First-principles data

| formula | space group | method | μ_orb of the most magnetic element [μB] | Poisson's ratio (Voigt–Reuss–Hill average) | polycrystalline longitudinal elastic wave velocity v_l [km/s] | aggregate shear-wave velocity V_S [km/s] | elastic Debye temperature θ_D [K] |
|---|---|---|---|---|---|---|---|
| intermetallic TaCrIr6 | No. 123 | DFT-LDA | 0.019 | 0.238 | 5.726 | 3.357 | 461.5 |